Within DFT (LDA), RbMg4Sb3 (P4/mmm) is found to have a theoretical minimum direct energy gap of 1.043 eV.

PtSe2 (Fd-3m) was studied in DFT-r2SCAN, where its density ρ equals 8.183 g/cm^3, its ⟨d_NN⟩ equals 2.514 angstrom, its lattice parameter a equals 10.46 angstrom and its ⟨d⟩ from the Se site to its 3 NNs equals 2.514 angstrom. Experiment gives PtSe2 (P-3m1) a density of 9.53 g/cm³.

LaIn (Cmcm) was studied in DFT-PBEsol, where its DOS near E_F (about ±0.2 eV) equals 1.259 states/eV per atom, its average v_F equals 1.989 10⁵ m/s, its isotropically averaged Drude plasma energy equals 2.302 eV and its (ρλ)_avg over directions equals 26.93 10⁻¹⁶ Ω m².

TlHSe (Pm) was studied in rev-vdW-DF2, where its average volume per atom equals 23.7 Å3/atom.